Calculated properties

| Compound | System | Functional | Remark | Result |
|---|---|---|---|---|
| fully Si–OH terminated 4H-SiC(0001) (one OH per top Si) after F replaces 1.0 × 10¹⁴ OH per cm² | reaction OH(surface) + HF(g) → F(surface) + H2O(g), 0.98 nm² slab cell | HSE06//r2SCAN+rVV10 | r2SCAN+rVV10 missed its lab check on metals; on the hexagonally stacked one of this polytype's two terraces; the starting surface has a lower form | mean energy of reaction for building up this coverage from zero -0.21 eV |
| F-adsorbed Al(110) (θ = 8.9 F/nm², initially adsorbate-free surface) | reaction F(g) → F(surface), 0.90 nm² slab cell | rev-vdW-DF2//r2SCAN+rVV10 | r2SCAN+rVV10 missed its lab check; a rebuilt layer, which a real surface needn't reach | mean energy of reaction for building up this coverage from zero -5.73 eV |
| initially bare AlN(10-10), after adsorbing 4.3 F per nm² | reaction 1/2 F2(g) → F(surface), 0.93 nm² cell | HSE06//r2SCAN+rVV10 | not checked against measurements; a rebuilt layer, which a real surface needn't reach | mean energy of reaction for building up this coverage from zero -4.12 eV; mean reaction energy between 2.2 nm⁻² and this coverage -4.37 eV |
| Si(111) with a full top-site H termination (one H per top Si atom) after adsorbing 5.2 HF per nm² | reaction HF(g) → HF(surface, split or whole), 1.15 nm² slab cell | HSE06//r2SCAN+rVV10 | r2SCAN+rVV10 missed its lab check on metals; a rebuilt layer, which a real surface needn't reach | mean energy of reaction for building up this coverage from zero -0.88 eV; mean reaction energy between 3.5 nm⁻² and this coverage -0.77 eV |
| hydroxylated rutile SnO2(110), with 4.7 terminal OH and 4.7 bridging OH per nm², after replacing 7.0 OH per nm² by F | reaction OH(surface) + 1/2 F2(g) → F(surface) + 1/2 O2(g) + 1/2 H2(g), 1.29 nm² slab cell | HSE06//r2SCAN+rVV10 | not checked against measurements; sensitive to the slab's thickness | mean energy of reaction for building up this coverage from zero -0.40 eV |
| O-substituted TiN(100) (5.6 N per nm² replaced, starting from the bare surface) | reaction N(surface) + H2O(g) + 1/2 H2(g) → O(surface) + NH3(g), 0.71 nm² slab cell | r2SCAN+rVV10 | not checked against measurements | mean energy of reaction for building up this coverage from zero -0.44 eV; mean reaction energy between 2.8 nm⁻² and this coverage -0.36 eV |
| rearranged form of bare monoclinic HfO2(001), after adsorbing 11.4 HCl per nm² | reaction HCl(g) → HCl(surface, split or whole), 1.05 nm² cell | RPBE//r2SCAN+rVV10 | not checked against measurements; a rebuilt layer, which a real surface needn't reach | mean energy of reaction for building up this coverage from zero -0.66 eV; mean reaction energy between 8.5 nm⁻² and this coverage -0.94 eV |
| rearranged OH-terminated amorphous InGaZnO4 with 5.2 OH/nm² replaced by Br | reaction OH(surface) + HBr(g) → Br(surface) + H2O(g), 1.16 nm² slab cell | RPA@PBEsol//r2SCAN+rVV10 | not checked against measurements; a rebuilt layer, which a real surface needn't reach; one patch of a glass that a learned potential made | mean energy of reaction for building up this coverage from zero -0.61 eV |